Simulation summary

PBEsol on HSE06 geometries gives a defect pair of the nitrogen vacancy and a hydrogen interstitial defect in cubic BN (charge +1, spin 1/2, about C3v symmetry, nucleus: N with 4 B at 1.49 to 1.58 Å, 2.98 Å from the atom with the most spin, mean of 3 alike) an isotropic hyperfine parameter A_iso of ¹⁴N of 1.23 MHz, a ¹⁴N anisotropic hyperfine constant b (A∥ = a + 2b) of 1.18 MHz, an e²Qq/h (¹⁴N) of -0.33 MHz and an atomic spin population (Voronoi partitioning) of 0.021 electrons.
PBEsol on HSE06 geometries gives osmium replacing gallium in α-GaN (charge +2, spin 1/2, about Cs symmetry, nucleus: N with 1 Os at 1.96 Å and 3 Ga at 2.01 to 2.03 Å, 1.96 Å from the atom with the most spin) an isotropic hyperfine parameter A_iso of ¹⁴N of 0.28 MHz, a ¹⁴N anisotropic hyperfine constant b (A∥ = a + 2b) of 3.39 MHz, an e²Qq/h (¹⁴N) of 1.39 MHz and an atomic spin population (Voronoi partitioning) of 0.063 electrons.
HSE gives a defect pair of boron replacing aluminum and yttrium replacing aluminum in wurtzite AlN (P63mc) (charge +1, spin 1/2, about Cs symmetry, nucleus: N with 1 B at 1.46 Å, 2 Al at 1.91 to 1.92 Å and 1 Y at 2.22 Å, 3.31 Å from the atom with the most spin) an isotropic hyperfine parameter A_iso of ¹⁴N of 0.94 MHz, a ¹⁴N anisotropic hyperfine constant b (A∥ = a + 2b) of 1.15 MHz, an e²Qq/h (¹⁴N) of 1.06 MHz, a quadrupolar asymmetry parameter η_Q of 0.09, an atomic spin population (Voronoi partitioning) of 0.019 electrons and a net s-electron spin within the atom's projector augmented-wave sphere of 0.001 electrons.